First-principles data

According to r2SCAN, ordered Cd0.75Mg0.25S0.5Te0.5 (Pm, No. 6) has a formation energy of -0.8 eV per atom.